Calculated properties

| Compound | Space group | Case | Functional | Remark | Average phonon-defect relaxation rate 1/τ at 1 THz, force-constant change only [ns⁻¹] | Average phonon-defect relaxation rate 1/τ at 1.5 THz, force-constant change only [ns⁻¹] |
|---|---|---|---|---|---|---|
| ZnInGaO₄ | R3m | W_In, ordered model, q = +3, n_def = 1×10²⁰ cm⁻³, without phonon-carrier scattering | HSE06 (partly with r2SCAN force constants) + T-matrix and Boltzmann transport | the same calculation in r2SCAN missed its lab check on dopants that give free carriers; the defect's scattering is probably a little low; the change in the bonds probably reaches beyond the atoms calculated; the real, disordered material conducts heat much less well | 2.4 | 53 |